DFT results

Formula, Space group, Theory, Result
triclinic C₆H₉N₁₅O₄, P1̄, r2SCAN+rVV10 shifted to the HSE06 gap, refractive index at long wavelengths 1.85; electronic permittivity 3.41; refractive index at 589 nm 1.93; birefringence at long wavelengths 0.384; birefringence at 589 nm 0.436; onset of direct absorption at 1 per μm 3.26 eV
monoclinic B1 H3 Na1 O10 P2 V1, C2/c, r2SCAN+U shifted to the HSE06 gap, refractive index at long wavelengths 1.63; electronic permittivity 2.66; refractive index at 589 nm 1.65; birefringence at long wavelengths 0.052; birefringence at 589 nm 0.055; Abbe number 60